Simulation summary

* hydrogen-terminated Ge(001)-2×1 surface, neutral C atom on Ge's site, in-plane supercell area 1.28 nm²: r2SCAN+rVV10 mean length of the C atom's bonds to the host (in the sixth atomic layer) 2.10 Å, mean length of the C atom's bonds to the host (in the ninth atomic layer) 2.10 Å
* hydrogen-terminated Si(001)-2×1 surface, neutral C atom on Si's site, in-plane supercell area 2.36 nm²: r2SCAN+rVV10 mean length of the C atom's bonds to the host (in the sixth atomic layer) 2.01 Å, mean length of the C atom's bonds to the host (in the ninth atomic layer) 2.01 Å
* clean AlAs(110), neutral C atom on As's site, 1.36 nm² cell: r2SCAN+rVV10 mean length of the C atom's bonds to the host (in the top atomic layer) 1.97 Å, mean length of the C atom's bonds to the host (in the second atomic layer) 1.99 Å, mean length of the C atom's bonds to the host (in the third atomic layer) 2.00 Å, mean length of the C atom's bonds to the host (in the fourth atomic layer) 2.01 Å, mean length of the C atom's bonds to the host (in the sixth atomic layer) 2.01 Å
* clean Si(001)-2×1, with its top layer of Sb, reaction C (adatom) + Sb (top layer) → C (top layer) + Sb (adatom) (incorporation of an adatom), 2.36 nm² cell: r2SCAN+rVV10 (remark: a structure isn't fully relaxed) mean length of the C atom's bonds to the host (as an adatom) 2.08 Å